DFT results

compound  symmetry  system  method  result
Lu2Cr2C3  C2/m, monoclinic  -1.6% (100) biaxial strain  r2SCAN  lattice parameter along the a axis 10.56 Å; b 3.218 Å; cell parameter along the c axis 5.350 Å; crystallographic density Dx 9.296 g/cm³; average nearest-neighbor distance 2.040 Å; d_min(Lu–first shell) 2.351 Å
TiNiAl2  P4/mmm, tetragonal  -  LDA  formation enthalpy -0.59 eV/atom
Pt4CoCuAl6  I4/mmm, tetragonal  +0.5% (001) biaxial strain  r2SCAN  density of states N(E) averaged over approximately EF ± 0.4 eV 0.340 states/eV per atom; energy relative to the unstrained structure 0.248 meV/atom; average in-plane normal stress (+ tensile, − compressive) 0.712 GPa
FeRh4AuGa2  P4/mmm, tetragonal  +1.5% (001) biaxial strain  r2SCAN  net magnetization 0.62 μB/atom